{"compound": "CuNbTe2", "space_group": "P6_3mc, hexagonal", "method": "r2SCAN+rVV10", "density [g/cm³]": 7.46, "energy above competing phases [meV/atom]": 85, "cohesive energy [eV/atom]": 4.30}
{"compound": "BaNiSn2", "space_group": "Cmcm, orthorhombic", "method": "r²SCAN", "density [g/cm³]": 6.86, "energy above competing phases [meV/atom]": 31, "cohesive energy [eV/atom]": 3.82, "states at Fermi level [per eV per atom]": 0.58}
{"compound": "Zr3ICl2", "space_group": "C2/m, monoclinic", "method": "optB86b-vdW", "density [g/cm³]": 5.19, "energy above competing phases [meV/atom]": 10, "states at Fermi level [per eV per atom]": 0.21}
{"compound": "trigonal lithium hexafluorozirconate", "method": "r²SCAN", "density [g/cm³]": 3.69, "energy above competing phases [meV/atom]": -10, "cohesive energy [eV/atom]": 5.26}
{"compound": "Rh6AgGe3Sb", "space_group": "P-6m2", "method": "r²SCAN", "density [g/cm³]": 10.26, "energy above competing phases [meV/atom]": 44, "cohesive energy [eV/atom]": 4.94, "states at Fermi level [per eV per atom]": 0.35}
{"compound": "TlCu3S2", "space_group": "P-3m1, trigonal", "method": "r2SCAN+rVV10", "density [g/cm³]": 5.77, "energy above competing phases [meV/atom]": 56, "cohesive energy [eV/atom]": 3.72}
{"compound": "KAgSc2S4", "space_group": "R3m", "method": "r²SCAN", "density [g/cm³]": 3.45, "cohesive energy [eV/atom]": 4.67}
{"compound": "CsIr2P2", "space_group": "I4/mmm, tetragonal", "method": "r2SCAN+rVV10", "density [g/cm³]": 8.73, "cohesive energy [eV/atom]": 5.36, "states at Fermi level [per eV per atom]": 0.22}
{"compound": "Y2Ti5AlSi2", "space_group": "I4/mmm, tetragonal", "method": "r²SCAN", "density [g/cm³]": 4.35, "energy above competing phases [meV/atom]": 22, "cohesive energy [eV/atom]": 5.00, "states at Fermi level [per eV per atom]": 0.49}
{"compound": "scheelite-type silver periodate", "measured": "density = 5.57 g/cm³", "method": "r2SCAN+rVV10", "density [g/cm³]": 5.99, "energy above competing phases [meV/atom]": 141, "cohesive energy [eV/atom]": 2.85}
{"compound": "Sr2MnFeO6", "space_group": "P4/mmm, tetragonal", "method": "r2SCAN+U", "density [g/cm³]": 5.59, "energy above competing phases [meV/atom]": 26, "states at Fermi level [per eV per atom]": 0.26}
{"compound": "MgZnSeS", "space_group": "P3m1", "method": "r2SCAN+rVV10", "density [g/cm³]": 3.70, "energy above competing phases [meV/atom]": 39, "cohesive energy [eV/atom]": 3.54}